First-principles data

According to r2SCAN+rVV10, the (11-20) surface plane of palladium monotelluride (PdTe) in R3m, #160 (16.6 Å film) has a near-Fermi-level density of states (DOS, window half-width ≈ 0.2 eV) of 0.354 states/eV per atom.
At the PBEsol level, the In_Ge defect in Mn2CoGe in P4/mmm, #123 (1 in 8) shows a near-Fermi-level density of states (DOS, window half-width ≈ 0.4 eV) of 0.950 states/eV per atom, an electron spin polarization in an energy window around E_F of -5.44 %, a net μ_spin per cell of 41.9 μB and a largest on-site spin moment of 2.322 μB.
At the MACE-MPA-0 (machine-learned potential) level, Y2PTe in R-3m, #166 shows a Voigt–Reuss–Hill shear modulus of 45.39 GPa, a Young's modulus E in the Hill approximation of 112.1 GPa, a second-order elastic constant C11 of 137.0 GPa, a second-order elastic constant C12 of 36.10 GPa, a second-order elastic constant C13 of 46.66 GPa and a second-order elastic constant C33 of 104.8 GPa.
According to LDA, the (11-20) surface of BaAgZn2 in R3m (11.2 Å film) has a near-Fermi-level density of states (DOS, window half-width ≈ 0.2 eV) of 0.679 states/eV per atom.
At the vdW-DF3-opt1 level, the (100) surface plane of Y2ZrP3 in I4/mmm, #139 (3.9 Å film) shows a near-Fermi-level density of states (DOS, window half-width ≈ 0.2 eV) of 0.332 states/eV per atom.
According to PBEsol, a (010) film of Mg2BN2Br (about 10 Å thick, with Ga for the outermost B) has a computed band gap E_g of 1.92 eV.
According to HSE06, a (110) film of Zr8Sn (about 14 Å thick ({100} on the underlying cubic axes), with Sc for the outermost Zr) has a vacuum work function of 3.33 eV.
At the evGW@r2SCAN level, the neutral V_Se defect (next to 1 Cd, 1 Mg and 2 Zn) in MgCdZnSe3 in Cm, #8 (36-atom cell) shows a computed widest band gap in the vicinity of the Fermi level of 3.051 eV and a computed energy gap between occupied and unoccupied states of 3.051 eV.
According to HSE06, BaBe2N2 in I4/mcm, #140 has a computed widest band gap in the vicinity of the Fermi level of 2.336 eV and a computed energy gap between occupied and unoccupied states of 2.336 eV.
According to PBEsol+DMFT, Sc3CoCu2 in Cmmm, #65 has a maximum PM-phase persistent d-shell moment of 0.223 μB, a highest instantaneous on-site magnetic moment of the d electrons of 1.429 μB and a m*/m_band of 1.162.
According to PBEsol, a (111) film of DyAl3 (about 7 Å thick, with Sc for the outermost Dy) has a vacuum work function of 4.22 eV.
According to PBEsol, D019 Mn3Ga in P63/mmc, #194 (remark: not the ground state) has a near-Fermi-level density of states (DOS, window half-width ≈ 0.4 eV) of 1.365 states/eV per atom, an electron spin polarization in an energy window around E_F of 47.72 % and a largest on-site spin moment of 1.034 μB. Measurements on it find an ordered moment of 2.4 μB (D0_19, for Mn).
According to MACE-MPA-0 (machine-learned potential), CsMnVCl6 in P312 has a Voigt–Reuss–Hill shear modulus of 6.88 GPa, a Young's modulus E in the Hill approximation of 18.14 GPa, a second-order elastic constant C11 of 37.69 GPa, a second-order elastic constant C12 of 17.16 GPa, a second-order elastic constant C13 of 7.61 GPa and a second-order elastic constant C33 of 20.11 GPa.
According to HSEsol, the (100) surface plane of HfPtNiZn in I-4m2, #119 (4.0 Å film) (remark: doubtful: it includes the strain energy of another functional's geometry) has a surface energy per unit area of 2.06 J/m^2.
According to r²SCAN, TiPtAl5 in P4/mmm has an a-axis length of 4.163 angstrom and a c-axis lattice parameter of 6.598 angstrom.
According to optB88-vdW, the (010) surface plane of La3PtCu in C2/m, #12 (8.1 Å film) (remark: doubtful: it includes the strain energy of another functional's geometry) has a surface energy per unit area of 1.09 J/m^2.
At the r²SCAN level, the neutral Li_i defect in RuTlTeO6 in P312, #149 (27-atom cell) shows a near-Fermi-level density of states (DOS, window half-width ≈ 0.4 eV) of 0.276 states/eV per atom, an electron spin polarization in an energy window around E_F of -22.50 %, a net μ_spin per cell of 4.126 μB and a largest on-site spin moment of 1.229 μB.
At the SCAN0 level, In12Ga3Si2N13 in P1, #1 (close pair) shows a computed widest band gap in the vicinity of the Fermi level of 1.240 eV and a computed energy gap between occupied and unoccupied states of 1.240 eV.
According to HSE06, the neutral V_Rh defect (5-fold site) in Sr2Rh3PtGa4 in P-4m2, #115 (30-atom cell, from the pure elements) (remark: doubtful: it includes the strain energy of another functional's geometry) has a defect formation energy of 1.80 eV.
At the HSE06+D3(BJ) level, Hf3Zr2S2Se8 in Cm, #8 shows a computed band gap E_g of 1.17 eV.
According to PBEsol, Pt2B in Fddd, #70 has a near-Fermi-level density of states (DOS, window half-width ≈ 0.4 eV) of 0.301 states/eV per atom.
At the r2SCAN+SOC level, the (010) surface plane of YPt2In in P21/m, #11 (6.5 Å film) (remark: doubtful: it includes the strain energy of another functional's geometry) shows a surface energy per unit area of 1.43 J/m^2.
According to HISS, La4Cu2O in I4/mmm has a near-Fermi-level density of states (DOS, window half-width ≈ 0.2 eV) of 0.729 states/eV per atom.
At the WC level, the (11-20) surface of MgCN2 in P63/mmc (4.9 Å film) shows an ionization potential (IP) of 4.81 eV.
At the WC level, NaLi2Lu3Rh3Sb3 in Imm2, #44 shows an electron effective mass of 0.62 m0.
According to rev-vdW-DF2, TiSn2S2Te3Se in Cm, #8 has a mean atomic volume of 27.1 Å^3/atom.
According to PBEsol, the neutral V_Ti defect (13-fold site) in Ti6PtGe2 in P-62m, #189 (27-atom cell) has a near-Fermi-level density of states (DOS, window half-width ≈ 0.4 eV) of 1.109 states/eV per atom.
According to r²SCAN, the Sb_In defect in Ni3In in Pm-3m, #221 (1 in 8) (remark: doubtful) has a substitution energy of -0.40 eV.
According to r²SCAN, the (100) surface of BaMnP in P4/nmm (9.4 Å film) has a vacuum work function of 2.67 eV.
At the PET-OMat-S (machine-learned potential) level, Sr2NiCu in P63/mmc, #194 shows a ΔE_f of -0.08 eV per atom.
At the r2SCAN+rVV10 level, the (100) surface plane of CsAgBiCl6 in C2, #5 (3.6 Å film) (remark: doubtful: the average over energy may be far from the value at the Fermi level itself, and can even change the other way) shows a near-Fermi-level density of states (DOS, window half-width ≈ 0.2 eV) of 0.626 states/eV per atom.
At the rev-vdW-DF2 level, Mn4AlGe in Pmc21, #26 (remark: doubtful: the cells may differ in a second way, such as a distortion that only some of them made, so their differences needn't come from the stated change) shows a near-Fermi-level density of states (DOS, window half-width ≈ 0.4 eV) of 1.030 states/eV per atom, an electron spin polarization in an energy window around E_F of -9.78 % and a largest on-site spin moment of 2.492 μB.